DFT results

crystal & system & theory & remark & result \\
\hline
shorted capacitor of monoclinic (P21/c) ZrO$_{2}$ (001) between O-ended RuO$_{2}$(100) electrodes & 8 cation planes thick, clamped to the polar phase's lattice, twofold axis a along the polar phase's long axis, rutile RuO2 strained to fit the film, abrupt single-domain model & TASK on r2SCAN+rVV10 geometries & not checked against measurements; an electrode reconstructed & out-of-plane electric field strength in the film 0.0 MV/cm \\
metal-ferroelectric-metal stack of (001)-oriented P4mm PbZr$_{0.5}$Ti$_{0.5}$O$_{3}$ and Ir(001) electrodes at zero bias & 16 cation planes thick, ending in (Zr,Ti)O2 below and PbO above, ordered alloy, fcc Ir strained to fit the film, abrupt single-domain model, polarized away from the top interface & TASK on r2SCAN+rVV10 geometries & not checked against measurements; a band edge is near the Fermi level in r2SCAN+rVV10, so carriers may spill into the film & E$_{⊥}$ in the film (normal to the film plane, negative if opposing P) -4.4 MV/cm \\
slab of hexagonal wurtzite Al$_{0.67}$Sc$_{0.33}$N(0001) in contact on both sides with the (0001) surface of short-circuited ruthenium electrodes & 8 cation planes thick, ordered alloy with zigzag chains of the rarer cation, hcp Ru strained to fit the film, abrupt single-domain model, with 1 N added for each outermost cation at its top interface, polarized toward the top interface & PBEsol on r2SCAN+rVV10 geometries & not checked against measurements & E$_{⊥}$ in the film (normal to the film plane, negative if opposing P) 2.4 MV/cm \\
a shorted capacitor of polar (Pca21) ZrO2 (001) between Ti-ended TiN(111) electrodes & 8 cation planes thick, rock-salt TiN strained to fit the film, abrupt single-domain model, polarization counted from cubic fluorite, with 1/2 O removed for each outermost cation at its top interface, polarized toward the top interface & PBEsol on r2SCAN+rVV10 geometries & not checked against measurements; a band edge is near the Fermi level in r2SCAN+rVV10, so carriers may spill into the film & E$_{⊥}$ in the film (normal to the film plane, negative if opposing P) -2.8 MV/cm \\
slab of hexagonal wurtzite ZnO(0001) in contact on both sides with the (0001) surface of short-circuited titanium electrodes & 8 cation planes thick, hcp Ti strained to fit the film, single domain & RPBE on r2SCAN+rVV10 geometries & not checked against measurements; an electrode reconstructed; an interface reacted; carriers spilled into the film in r2SCAN+rVV10, so barriers and fields reflect a pinned band edge, not the interface & E$_{⊥}$ in the film (normal to the film plane, negative if opposing P) 3.2 MV/cm \\
tetragonal P4mm PbZr$_{0.5}$Ti$_{0.5}$O$_{3}$(001) slab between two VN(001) contacts held at the same potential & 17 cation planes thick, ending in PbO, ordered alloy, rock-salt VN strained to fit the film, abrupt single-domain model & PBEsol on r2SCAN+rVV10 geometries & not checked against measurements; carriers spilled into the film in r2SCAN+rVV10, so barriers and fields reflect a pinned band edge, not the interface & E$_{⊥}$ in the film (normal to the film plane, negative if opposing P) 1.7 MV/cm \\
Cr(111)/Pca2_1-ZrO$_{2}$(111)/Cr(111) junction in short circuit & 6 cation planes thick, bcc Cr strained to fit the film, abrupt single-domain model, polarization counted from cubic fluorite & LDA on r2SCAN+rVV10 geometries & not checked against measurements; the electrode is strained by up to 6.5%; an electrode reconstructed; sensitive to spin & E$_{⊥}$ in the film (normal to the film plane, negative if opposing P) 2.2 MV/cm \\
shorted FeCAP made of (001)-oriented Pca21 Hf$_{0.5}$Zr$_{0.5}$O$_{2}$ and Mo(110) electrodes & 8 cation planes thick, ordered alloy, bcc Mo strained to fit the film, abrupt single-domain model, polarization counted from cubic fluorite, with 1 O removed for each outermost cation at its top interface, polarized away from the top interface & TASK on r2SCAN+rVV10 geometries & not checked against measurements & E$_{⊥}$ in the film (normal to the film plane, negative if opposing P) 2.0 MV/cm \\
ferroelectric orthorhombic (Pca2_1) Hf$_{0.5}$Zr$_{0.5}$O$_{2}$(001) sandwiched between CoAl(110) electrodes under short-circuit conditions & 8 cation planes thick, ordered alloy, CsCl-type CoAl strained to fit the film, abrupt single-domain model, polarization counted from cubic fluorite & RPBE on r2SCAN+rVV10 geometries & not checked against measurements; the electrode is strained by up to 6.9%; sensitive to spin & E$_{⊥}$ in the film (normal to the film plane, negative if opposing P) 6.4 MV/cm \\
(001)-oriented m-HfO$_{2}$ (P21/c) between two iridium (110) electrodes shorted to each other & 8 cation planes thick, clamped to the polar phase's lattice, twofold axis a along the polar phase's long axis, fcc Ir strained to fit the film, abrupt single-domain model & TASK on r2SCAN+rVV10 geometries & not checked against measurements & out-of-plane electric field strength in the film 0.0 MV/cm \\
slab of hexagonal wurtzite AlN(0001) in contact on both sides with the (0001) surface of short-circuited ruthenium electrodes & 16 cation planes thick, hcp Ru strained to fit the film, abrupt single-domain model & RPBE on r2SCAN+rVV10 geometries & not checked against measurements; sensitive to the k-mesh & E$_{⊥}$ in the film (normal to the film plane, negative if opposing P) 0.4 MV/cm \\
short-circuited capacitor of (100)-oriented tetragonal Hf$_{0.5}$Zr$_{0.5}$O$_{2}$ (space group P42/nmc) with (0001)-oriented ruthenium electrodes & 8 cation planes thick, ordered alloy, clamped to the polar phase's lattice, pseudocubic indices, fourfold axis in the plane along the polar phase's long axis, hcp Ru strained to fit the film, abrupt single-domain model & PBEsol on r2SCAN+rVV10 geometries & not checked against measurements; the electrode is strained by up to 5.9% & out-of-plane electric field strength in the film 0.4 MV/cm \\
shorted capacitor of tetragonal (P4mm) BaTiO$_{3}$ (001) on SrO-ended SrRuO$_{3}$(001) and under Ir(001) & 17 cation planes thick, ending in TiO2, cubic perovskite SrRuO3 and fcc Ir strained to fit the film, abrupt single-domain model, polarized away from the top interface & PBEsol on r2SCAN+rVV10 geometries & not checked against measurements; sensitive to spin; a band edge is near the Fermi level in r2SCAN+rVV10, so carriers may spill into the film & E$_{⊥}$ in the film (normal to the film plane, negative if opposing P) -1.0 MV/cm \\
Ir(111)/Pca2_1-Hf$_{0.5}$Zr$_{0.5}$O$_{2}$(111)/Ir(111) junction in short circuit & 6 cation planes thick, ordered alloy, fcc Ir strained to fit the film, abrupt single-domain model, polarization counted from cubic fluorite, with 1/2 O added for each outermost cation at its top interface, polarized toward the top interface & LDA on r2SCAN+rVV10 geometries & not checked against measurements & E$_{⊥}$ in the film (normal to the film plane, negative if opposing P) 2.6 MV/cm \\
ferroelectric Pca2_1 Hf$_{0.5}$Zr$_{0.5}$O$_{2}$(001) film sandwiched between Ti-terminated TiN(111) electrodes under short-circuit conditions & 8 cation planes thick, ordered alloy, rock-salt TiN strained to fit the film, abrupt single-domain model, polarization counted from cubic fluorite, with 1 O removed for each outermost cation at its top interface, polarized toward the top interface & PBEsol on r2SCAN+rVV10 geometries & not checked against measurements; a band edge is near the Fermi level in r2SCAN+rVV10, so carriers may spill into the film & E$_{⊥}$ in the film (normal to the film plane, negative if opposing P) -3.2 MV/cm \\
a shorted capacitor of polar (Pca21) Hf0.5Zr0.5O2 (001) between Pd(111) electrodes & 8 cation planes thick, ordered alloy, fcc Pd strained to fit the film, abrupt single-domain model, polarization counted from cubic fluorite & LDA on r2SCAN+rVV10 geometries & not checked against measurements; the electrode is strained by up to 5.4% & E$_{⊥}$ in the film (normal to the film plane, negative if opposing P) 3.5 MV/cm \\